Q: What does harmonic transition-state theory on rev-vdW-DF2 give for the ring cleavage of cyclo[BBB]* to give BBB* on the (211) facet of Ir (remark: this method missed its lab check on barriers; no saddle, as the path falls straight to the products)?
A: The log10 of the forward rate constant in s⁻¹ (200 °C) is 12.9, the log10 of the forward rate constant in s⁻¹ (300 °C) is 12.9, the log10 of the forward rate constant in s⁻¹ (400 °C) is 12.8 and the log10 of the backward rate constant in s⁻¹ (300 °C) is 6.9.

Q: What does harmonic transition-state theory on r2SCAN+rVV10//rev-vdW-DF2 give for hydrogen abstraction from N2H4* by acac*, yielding NH2NH* and Hacac*, on Mo(111) (Hacac: acetylacetone (enol), acac: acetylacetonate) (remark: the same calculation in rev-vdW-DF2 missed its lab check on barriers)?
A: The log10 of the forward rate constant in s⁻¹ (200 °C, per site at unit coverages) is 7.9, the log10 of the forward rate constant in s⁻¹ (300 °C, per site at unit coverages) is 8.7, the log10 of the forward rate constant in s⁻¹ (400 °C, per site at unit coverages) is 9.3 and the log10 of the backward rate constant in s⁻¹ (300 °C, per site at unit coverages) is 7.8.

Task: estimate the harmonic transition-state theory on r2SCAN+rVV10//rev-vdW-DF2 result for CH3* → CH2* + H* on Hf/N-terminated HfN(100) (remark: the same calculation in rev-vdW-DF2 missed its lab check on barriers; the program warned about an electronic state).
Answer: log10 of the forward rate constant in s⁻¹ (200 °C) -2.9, log10 of the forward rate constant in s⁻¹ (300 °C) -0.2, log10 of the forward rate constant in s⁻¹ (400 °C) 1.6 and log10 of the backward rate constant in s⁻¹ (300 °C, per site at unit coverages) 4.2

Q: What does harmonic transition-state theory on r2SCAN+rVV10//rev-vdW-DF2 give for the reaction Cu(hfac)(vtms)* → Cu(vtms)* + hfac* on Cu(111) (hfac: hexafluoroacetylacetonate, vtms: vinyltrimethylsilane, SiC5H12) (remark: the same calculation in rev-vdW-DF2 missed its lab check on barriers)?
A: The log10 of the forward rate constant in s⁻¹ (200 °C) is 11.9, the log10 of the forward rate constant in s⁻¹ (300 °C) is 12.1, the log10 of the forward rate constant in s⁻¹ (400 °C) is 12.2 and the log10 of the reaction probability per collision from the gas (300 °C) is 0.0.

Q: What does harmonic transition-state theory on rev-vdW-DF2 give for the reaction NH2NH* → NH2N* + H* on Ru(0001) (remark: this method missed its lab check on barriers)?
A: The log10 of the forward rate constant in s⁻¹ (200 °C) is 1.7, the log10 of the forward rate constant in s⁻¹ (300 °C) is 3.8, the log10 of the forward rate constant in s⁻¹ (400 °C) is 5.3 and the log10 of the backward rate constant in s⁻¹ (300 °C, per site at unit coverages) is 0.5.

Q: What does harmonic transition-state theory on RPBE//rev-vdW-DF2 give for the reaction NO* → N* + O* on the N/Ti-terminated TiN(100) surface?
A: The log10 of the forward rate constant in s⁻¹ (200 °C) is 3.2, the log10 of the forward rate constant in s⁻¹ (300 °C) is 4.9, the log10 of the forward rate constant in s⁻¹ (400 °C) is 6.1 and the log10 of the backward rate constant in s⁻¹ (300 °C, per site at unit coverages) is -5.8.

Task: estimate the harmonic transition-state theory on r2SCAN+rVV10//rev-vdW-DF2 result for the loss of one H atom from adsorbed BH2F to the W(110) surface, leaving BHF* and H* (remark: the same calculation in rev-vdW-DF2 missed its lab check on barriers).
Answer: log10 of the forward rate constant in s⁻¹ (200 °C) 13.0, log10 of the forward rate constant in s⁻¹ (300 °C) 13.1, log10 of the forward rate constant in s⁻¹ (400 °C) 13.1, log10 of the backward rate constant in s⁻¹ (300 °C, per site at unit coverages) 7.8 and log10 of the reaction probability per collision from the gas (300 °C) 0.0

Q: What does harmonic transition-state theory on rev-vdW-DF2 give for CH3CCH3* dissociation into CH3CCH2* and H* on the Si-terminated C49-TiSi2(021) surface (a < c < b) (remark: this method missed its lab check on barriers)?
A: The log10 of the forward rate constant in s⁻¹ (200 °C) is 9.1, the log10 of the forward rate constant in s⁻¹ (300 °C) is 9.8, the log10 of the forward rate constant in s⁻¹ (400 °C) is 10.3 and the log10 of the backward rate constant in s⁻¹ (300 °C, per site at unit coverages) is 6.3.

Q: What does harmonic transition-state theory on optB88-vdW//rev-vdW-DF2 give for the surface reaction CH2* + O* ⟶ CH* + OH* on the Co(0001) slab (remark: the same calculation in rev-vdW-DF2 missed its lab check on barriers)?
A: The log10 of the forward rate constant in s⁻¹ (200 °C, per site at unit coverages) is 1.9, the log10 of the forward rate constant in s⁻¹ (300 °C, per site at unit coverages) is 3.8, the log10 of the forward rate constant in s⁻¹ (400 °C, per site at unit coverages) is 5.2 and the log10 of the backward rate constant in s⁻¹ (300 °C, per site at unit coverages) is 3.4.

Task: estimate the harmonic transition-state theory on rev-vdW-DF2 result for splitting of chemisorbed AlCl3 into adsorbed AlCl2 and a chlorine adatom on Al-terminated RuAl(100) (remark: this method missed its lab check on barriers; no saddle was found on the path).
Answer: log10 of the forward rate constant in s⁻¹ (200 °C) 7.9, log10 of the forward rate constant in s⁻¹ (300 °C) 9.0, log10 of the forward rate constant in s⁻¹ (400 °C) 9.8, log10 of the backward rate constant in s⁻¹ (300 °C, per site at unit coverages) 12.4 and log10 of the reaction probability per collision from the gas (300 °C) 0.0

Task: estimate the harmonic transition-state theory on RPBE//rev-vdW-DF2 result for the dissociation of adsorbed CH2NH2 into adsorbed CH2 and adsorbed NH2 on the Ru/Si-terminated (110) surface of CsCl-type RuSi (remark: the barrier may be too low, as DFT didn't follow the whole path).
Answer: log10 of the forward rate constant in s⁻¹ (200 °C) 2.3, log10 of the forward rate constant in s⁻¹ (300 °C) 4.3, log10 of the forward rate constant in s⁻¹ (400 °C) 5.8 and log10 of the backward rate constant in s⁻¹ (300 °C, per site at unit coverages) 7.8

Q: What does harmonic transition-state theory on r2SCAN+rVV10//rev-vdW-DF2 give for the dissociation of Ni(CH3C(O)CHC(CH2)O)* into Ni* and CH3C(O)CHC(CH2)O* on Si-terminated NiSi2(111) (remark: the same calculation in rev-vdW-DF2 missed its lab check on barriers; the saddle has no imaginary mode on a rigid slab; the surface itself rearranges; the barrier may be too low, as DFT didn't follow the whole path; an earlier saddle may be higher)?
A: The log10 of the forward rate constant in s⁻¹ (200 °C) is 1.4, the log10 of the forward rate constant in s⁻¹ (300 °C) is 3.2, the log10 of the forward rate constant in s⁻¹ (400 °C) is 4.6 and the log10 of the backward rate constant in s⁻¹ (300 °C, per site at unit coverages) is 4.2.

Q: What does harmonic transition-state theory on rev-vdW-DF2 give for CH3N(CH)CH2(ads) → CH3N(C)CH2(ads) + H(ads) on Ni-terminated δ-Ni2Si(100) (axes b < a < c) (remark: this method missed its lab check on barriers)?
A: The log10 of the forward rate constant in s⁻¹ (200 °C) is 4.7, the log10 of the forward rate constant in s⁻¹ (300 °C) is 6.1, the log10 of the forward rate constant in s⁻¹ (400 °C) is 7.1 and the log10 of the backward rate constant in s⁻¹ (300 °C, per site at unit coverages) is 10.1.

Q: What does harmonic transition-state theory on optB88-vdW//rev-vdW-DF2 give for the loss of one F atom from adsorbed AlF3 to the Rh(111) surface, leaving AlF2* and F* (remark: the same calculation in rev-vdW-DF2 missed its lab check on barriers)?
A: The log10 of the forward rate constant in s⁻¹ (200 °C) is 0.7, the log10 of the forward rate constant in s⁻¹ (300 °C) is 2.9, the log10 of the forward rate constant in s⁻¹ (400 °C) is 4.4, the log10 of the backward rate constant in s⁻¹ (300 °C, per site at unit coverages) is 11.8 and the log10 of the reaction probability per collision from the gas (300 °C) is -2.0.

Task: estimate the harmonic transition-state theory on RPBE//rev-vdW-DF2 result for the elementary step Al(iPr-MeAMD)Cl2* → AlCl2* + iPr-MeAMD* over CoAl(110) with mixed Al/Co termination (iPr-amd: N,N'-diisopropylacetamidinate) (remark: the program warned about an electronic state; the reactant is unbound in this method, so this means little).
Answer: log10 of the forward rate constant in s⁻¹ (200 °C) 12.6, log10 of the forward rate constant in s⁻¹ (300 °C) 12.6 and log10 of the forward rate constant in s⁻¹ (400 °C) 12.6

Q: What does harmonic transition-state theory on optB88-vdW//rev-vdW-DF2 give for C2H2* → CHC* + H* on Al/Ni-terminated NiAl(110) (remark: the same calculation in rev-vdW-DF2 missed its lab check on barriers)?
A: The log10 of the forward rate constant in s⁻¹ (200 °C) is -0.7, the log10 of the forward rate constant in s⁻¹ (300 °C) is 1.8, the log10 of the forward rate constant in s⁻¹ (400 °C) is 3.5, the log10 of the backward rate constant in s⁻¹ (300 °C, per site at unit coverages) is 4.7 and the log10 of the reaction probability per collision from the gas (300 °C) is 0.0.

Q: What does harmonic transition-state theory on rev-vdW-DF2 give for MoF4(ad) → MoF3(ad) + F(ad) on β-Mo2N(001) (Mo/N-terminated) (remark: this method missed its lab check on barriers)?
A: The log10 of the forward rate constant in s⁻¹ (200 °C) is 4.6, the log10 of the forward rate constant in s⁻¹ (300 °C) is 6.1, the log10 of the forward rate constant in s⁻¹ (400 °C) is 7.2 and the log10 of the backward rate constant in s⁻¹ (300 °C, per site at unit coverages) is 7.8.

Q: What does harmonic transition-state theory on r2SCAN+rVV10//rev-vdW-DF2 give for the reaction SiH2Cl2* → SiH2Cl* + Cl* on Co/Si-terminated CoSi(100) precovered with 8.5 Cl per nm² (1.17 nm² cell) (remark: the same calculation in rev-vdW-DF2 missed its lab check on clean surfaces' barriers; the surface itself rearranges; it may split as it lands; the layer rearranges into a higher form than its reference, and a lower one may exist; the slab's lower magnetic state isn't used)?
A: The log10 of the forward rate constant in s⁻¹ (200 °C) is -16.3, the log10 of the forward rate constant in s⁻¹ (300 °C) is -11.7 and the log10 of the forward rate constant in s⁻¹ (400 °C) is -8.4.

Task: estimate the harmonic transition-state theory on RPBE//rev-vdW-DF2 result for the reaction Ti(CH3)I3* + H* → TiI3* + CH4* on Al-terminated Al3Ti(110) (remark: a lower path, on which other bonds change too, may exist).
Answer: log10 of the forward rate constant in s⁻¹ (200 °C, per site at unit coverages) 2.4, log10 of the forward rate constant in s⁻¹ (300 °C, per site at unit coverages) 4.4, log10 of the forward rate constant in s⁻¹ (400 °C, per site at unit coverages) 5.9 and log10 of the backward rate constant in s⁻¹ (300 °C, per site at unit coverages) -5.8

Task: estimate the harmonic transition-state theory on optB88-vdW//rev-vdW-DF2 result for the surface reaction CH2CH* + O* ⟶ CH2C* + OH* on the Pt(111) slab (remark: the same calculation in rev-vdW-DF2 missed its lab check on barriers).
Answer: log10 of the forward rate constant in s⁻¹ (200 °C, per site at unit coverages) -0.2, log10 of the forward rate constant in s⁻¹ (300 °C, per site at unit coverages) 2.2, log10 of the forward rate constant in s⁻¹ (400 °C, per site at unit coverages) 3.9 and log10 of the backward rate constant in s⁻¹ (300 °C, per site at unit coverages) 0.4

Q: What does harmonic transition-state theory on optB88-vdW//rev-vdW-DF2 give for loss of one H atom from adsorbed SiHI to the surface, forming SiI* and H*, on Si-terminated MoSi2(112) in the tetragonal phase (remark: the same calculation in rev-vdW-DF2 missed its lab check on barriers; the surface itself rearranges)?
A: The log10 of the forward rate constant in s⁻¹ (200 °C) is 6.8, the log10 of the forward rate constant in s⁻¹ (300 °C) is 7.9, the log10 of the forward rate constant in s⁻¹ (400 °C) is 8.6 and the log10 of the backward rate constant in s⁻¹ (300 °C, per site at unit coverages) is 6.8.

Task: estimate the harmonic transition-state theory on optB88-vdW//rev-vdW-DF2 result for splitting of chemisorbed AlH2(CH3) into adsorbed AlH(CH3) and a hydrogen adatom on Al-terminated Al3Ta(110) (remark: the same calculation in rev-vdW-DF2 missed its lab check on barriers).
Answer: log10 of the forward rate constant in s⁻¹ (200 °C) 6.1, log10 of the forward rate constant in s⁻¹ (300 °C) 7.5, log10 of the forward rate constant in s⁻¹ (400 °C) 8.5 and log10 of the reaction probability per collision from the gas (300 °C) 0.0

Q: What does harmonic transition-state theory on RPBE//rev-vdW-DF2 give for the reaction CH2C* → CH2* + C* on Si-terminated ZrSi2(021) (axes c < a < b)?
A: The log10 of the forward rate constant in s⁻¹ (200 °C) is -1.6, the log10 of the forward rate constant in s⁻¹ (300 °C) is 0.9, the log10 of the forward rate constant in s⁻¹ (400 °C) is 2.7 and the log10 of the backward rate constant in s⁻¹ (300 °C, per site at unit coverages) is -2.7.

Task: estimate the harmonic transition-state theory on r2SCAN+rVV10//rev-vdW-DF2 result for HCN(ads) → CN(ads) + H(ads) on ε-TaN(10-11) (N termination) (remark: the same calculation in rev-vdW-DF2 missed its lab check on barriers).
Answer: log10 of the forward rate constant in s⁻¹ (200 °C) 2.5, log10 of the forward rate constant in s⁻¹ (300 °C) 4.4, log10 of the forward rate constant in s⁻¹ (400 °C) 5.8, log10 of the backward rate constant in s⁻¹ (300 °C, per site at unit coverages) 3.9 and log10 of the reaction probability per collision from the gas (300 °C) 0.0

Task: estimate the harmonic transition-state theory on optB88-vdW//rev-vdW-DF2 result for the reaction CH3C* → CH3* + C* on Si-terminated TiSi(210) (axes b < c < a) (remark: the same calculation in rev-vdW-DF2 missed its lab check on barriers).
Answer: log10 of the forward rate constant in s⁻¹ (200 °C) -7.2, log10 of the forward rate constant in s⁻¹ (300 °C) -3.5 and log10 of the forward rate constant in s⁻¹ (400 °C) -0.9

Q: What does harmonic transition-state theory on optB88-vdW//rev-vdW-DF2 give for the bond scission of adsorbed CCCCC that gives CCC* and C2* on Si-terminated WSi2(112) with the tetragonal crystal structure (remark: the same calculation in rev-vdW-DF2 missed its lab check on barriers; the surface itself rearranges)?
A: The log10 of the forward rate constant in s⁻¹ (200 °C) is -6.4, the log10 of the forward rate constant in s⁻¹ (300 °C) is -2.9, the log10 of the forward rate constant in s⁻¹ (400 °C) is -0.4 and the log10 of the backward rate constant in s⁻¹ (300 °C, per site at unit coverages) is 2.9.

Task: estimate the harmonic transition-state theory on optB88-vdW//rev-vdW-DF2 result for the reaction TaI5* + H* → TaI4* + HI* on Si-terminated TaSi2(10-12) (remark: the same calculation in rev-vdW-DF2 missed its lab check on barriers; the barrier may be far too high, as the path may not begin at the reactant's lowest pose; only an estimate, as no saddle converged).
Answer: log10 of the forward rate constant in s⁻¹ (200 °C, per site at unit coverages) -10.3, log10 of the forward rate constant in s⁻¹ (300 °C, per site at unit coverages) -6.1, log10 of the forward rate constant in s⁻¹ (400 °C, per site at unit coverages) -3.2 and log10 of the backward rate constant in s⁻¹ (300 °C, per site at unit coverages) -4.8

Task: estimate the harmonic transition-state theory on rev-vdW-DF2 result for CH2CH* → CH2* + CH* on Al/Ir-terminated IrAl(110) (remark: this method missed its lab check on barriers).
Answer: log10 of the forward rate constant in s⁻¹ (200 °C) -1.3, log10 of the forward rate constant in s⁻¹ (300 °C) 1.2, log10 of the forward rate constant in s⁻¹ (400 °C) 3.0 and log10 of the backward rate constant in s⁻¹ (300 °C, per site at unit coverages) 6.6

Task: estimate the harmonic transition-state theory on rev-vdW-DF2 result for the reaction Si2* → 2 Si* on Si-terminated CoSi2(111) (remark: this method missed its lab check on barriers).
Answer: log10 of the forward rate constant in s⁻¹ (200 °C) 10.4, log10 of the forward rate constant in s⁻¹ (300 °C) 10.9, log10 of the forward rate constant in s⁻¹ (400 °C) 11.1 and log10 of the backward rate constant in s⁻¹ (300 °C, per site at unit coverages) 7.0

Q: What does harmonic transition-state theory on r2SCAN+rVV10//rev-vdW-DF2 give for CHCNH2* → CCNH2* + H* on Ni/Si-terminated NiSi(111) (remark: the same calculation in rev-vdW-DF2 missed its lab check on barriers)?
A: The log10 of the forward rate constant in s⁻¹ (200 °C) is -5.0, the log10 of the forward rate constant in s⁻¹ (300 °C) is -1.8, the log10 of the forward rate constant in s⁻¹ (400 °C) is 0.4, the log10 of the backward rate constant in s⁻¹ (300 °C, per site at unit coverages) is -0.4 and the log10 of the reaction probability per collision from the gas (300 °C) is 0.0.

Q: What does harmonic transition-state theory on optB88-vdW//rev-vdW-DF2 give for the reaction Al(N(CH3)2)3* + TiCpCl3* → Al(N(CH3)2)3Cl* + TiCpCl2* on Al-terminated γ-TiAl(110) (remark: the same calculation in rev-vdW-DF2 missed its lab check on barriers; close to its periodic image, so may depend on the cell's size)?
A: The log10 of the forward rate constant in s⁻¹ (200 °C, per site at unit coverages) is 4.7, the log10 of the forward rate constant in s⁻¹ (300 °C, per site at unit coverages) is 5.8, the log10 of the forward rate constant in s⁻¹ (400 °C, per site at unit coverages) is 6.6 and the log10 of the backward rate constant in s⁻¹ (300 °C, per site at unit coverages) is 0.1.

Task: estimate the harmonic transition-state theory on rev-vdW-DF2 result for C2H5(a) → CH3(a) + CH2(a) at the Si-terminated Mo5Si3(110) surface (remark: this method missed its lab check on barriers).
Answer: log10 of the forward rate constant in s⁻¹ (200 °C) -9.3, log10 of the forward rate constant in s⁻¹ (300 °C) -5.4, log10 of the forward rate constant in s⁻¹ (400 °C) -2.7 and log10 of the backward rate constant in s⁻¹ (300 °C, per site at unit coverages) -5.8